Computed values

Q: What does WC give for ordered PbS₀.₆Se₀.₄ (space group No. 166)?
A: The energy of formation is -0.66 eV per atom.